Computed values

HSE06 + SOC predicts that the Ge/AlSb$_{0.4375}$P$_{0.5625}$ interface on a (110) Ge substrate has a VBM of the first layer relative to the second layer of 0.740 eV, a theoretical energy gap of the first layer of 0.716 eV and a theoretical energy gap of the second layer of 1.159 eV. r²SCAN+rVV10 predicts that C2/m Al2O3(100) on P4/mmm TiAl(001) (remark: carriers leaked into the film; this method missed its lab check) has a normal component of the film's electronic dielectric tensor of 3.02. DFT (r2SCAN) predicts that the Y$_2$Au–AlGaAs$_2$ (001) interface has an interface energy of -1.17 J m⁻². r²SCAN+rVV10 predicts that monolayer WTe$_2$ stacked on monolayer ZrS$_2$ (remark: unreliable, as it has next to no gap) has an E$_{bind}$ of 15.98 meV/Å², an interlayer separation of 3.562 Å and an interface dipole (ID) of -0.286 eV. r²SCAN+rVV10 gives LiGaO$_2$ (100) (β-NaFeO2 type) with a Mo (110) overlayer an interface spacing of 1.91 Å. r²SCAN+rVV10 with HSE06 band edges predicts that ZrO$_2$ (001) (tetragonal zirconia structure) with a Cr (110) overlayer has an n-SBH of 1.17 eV. r²SCAN+rVV10 with HSE06 band edges predicts that a film of tetragonal Sr$_2$ZnN$_2$ (001) on trigonal ZrS$_2$ (0001) has a VBM of the film relative to the substrate of 0.99 eV and a CBM of the film relative to the substrate of 0.94 eV. r²SCAN with HSE06 band edges gives the Mo$_2$B–GaN (10$\bar{1}$0) interface (remark: this method failed its lab check) an n-SBH of 0.81 eV and a p-SBH of 2.35 eV.